Computed values

## DyPd2Sn (Fm-3m)
DFT (r2SCAN) results
real permittivity ε′ at 633 nm: -5.3
ε″(633 nm): 13

## In12AgLa4 (#229)
DFT (r2SCAN) results
real permittivity ε′ at 633 nm: -16
ε″(633 nm): 22

## NiGeSe (#14)
DFT (r2SCAN) results
real permittivity ε′ at 633 nm: 14
ε″(633 nm): 28

## Sn6Rh4Ba (#121)
DFT (r2SCAN) results
real permittivity ε′ at 633 nm: 14
ε″(633 nm): 24

## NbMgSrBaO6 (#216)
DFT (r2SCAN) results
real permittivity ε′ at 633 nm: 2.6
ε″(633 nm): 0.14

## AuCuSe2 (#12)
r²SCAN+rVV10 results
real permittivity ε′ at 633 nm: 1.5
ε″(633 nm): 17

## Ti8CN4 (#166)
DFT (r2SCAN) results
real permittivity ε′ at 633 nm: 1.1
ε″(633 nm): 20

## Y2Rh5Zn5 (Pmmm)
DFT (r2SCAN) results
real permittivity ε′ at 633 nm: -9.3
ε″(633 nm): 19

## ErMg (Pm-3m)
DFT (r2SCAN) results
real permittivity ε′ at 633 nm: -3.3
ε″(633 nm): 17

## Mn7C3 (#62)
DFT (r2SCAN) results
real permittivity ε′ at 633 nm: 6.1
ε″(633 nm): 21

## InIrCa4 (#15)
DFT (r2SCAN) results
real permittivity ε′ at 633 nm: -7.6
ε″(633 nm): 12

## Zr2Rh2Ag (P4/mbm)
DFT (r2SCAN) results
real permittivity ε′ at 633 nm: 2.3
ε″(633 nm): 17

## YbPdSn (Pnma)
DFT (r2SCAN) results
real permittivity ε′ at 633 nm: -2.5
ε″(633 nm): 13

## AlCuCa2 (#38)
DFT (r2SCAN) results
real permittivity ε′ at 633 nm: -7.9
ε″(633 nm): 8.3

## Pt2La2SbP (#156)
DFT (r2SCAN) results
real permittivity ε′ at 633 nm: 6.6
ε″(633 nm): 13

## Zr6CuGa2 (P-62m)
DFT (r2SCAN) results
real permittivity ε′ at 633 nm: -0.74
ε″(633 nm): 23

## Ni4GaB (Immm)
DFT (r2SCAN) results
real permittivity ε′ at 633 nm: -8.3
ε″(633 nm): 15

## Nb2CuTe4 (#6)
DFT (r2SCAN) results
real permittivity ε′ at 633 nm: 10
ε″(633 nm): 8.0

## RhIr3Ga4 (P4/mmm)
DFT (r2SCAN) results
real permittivity ε′ at 633 nm: 3.3
ε″(633 nm): 17

## InSrP (#62)
r²SCAN+rVV10 results
real permittivity ε′ at 633 nm: 16
ε″(633 nm): 6.1

## In4Pd6Ba (#187)
DFT (r2SCAN) results
real permittivity ε′ at 633 nm: -6.8
ε″(633 nm): 16

## La7In3 (Immm)
DFT (r2SCAN) results
real permittivity ε′ at 633 nm: -6.5
ε″(633 nm): 26

## InAu5Y4 (#123)
DFT (r2SCAN) results
real permittivity ε′ at 633 nm: -6.1
ε″(633 nm): 12

## SrCa2Ag2Al7 (R-3m)
DFT (r2SCAN) results
real permittivity ε′ at 633 nm: -6.9
ε″(633 nm): 21

## Zn4PtRh3 (#166)
DFT (r2SCAN) results
real permittivity ε′ at 633 nm: -1.2
ε″(633 nm): 17

## Bi2InTe4 (R-3m)
r²SCAN+rVV10 results
real permittivity ε′ at 633 nm: 12
ε″(633 nm): 25

## Al3RhCa3Si2 (#189)
DFT (r2SCAN) results
real permittivity ε′ at 633 nm: 6.0
ε″(633 nm): 18

## Sr2Pd2Pb (C2/c)
DFT (r2SCAN) results
real permittivity ε′ at 633 nm: -3.3
ε″(633 nm): 14

## GaInBa2N (#11)
r²SCAN+rVV10 results
real permittivity ε′ at 633 nm: 4.2
ε″(633 nm): 6.6

## Ga4Au7Ca3 (#12)
DFT (r2SCAN) results
real permittivity ε′ at 633 nm: -10
ε″(633 nm): 17

## Ga2Pd5Sc (#139)
DFT (r2SCAN) results
real permittivity ε′ at 633 nm: 8.5
ε″(633 nm): 21

## NiFeMn2N (#123)
DFT (r2SCAN) results
real permittivity ε′ at 633 nm: 7.4
ε″(633 nm): 18